DFT results

HSE06 on r²SCAN geometries gives an O atom (bonded to 1 In, 1 Ga and 1 Zn at 1.86 to 2.09 Å) in underdense amorphous InGaZnO₄ of density 5.24 g/cm³ (defect-free, quenched sample 5) (remark: such values missed their lab check; a learned potential made the glass) an oxygen-17 quadrupolar coupling C_Q of 6.14 MHz.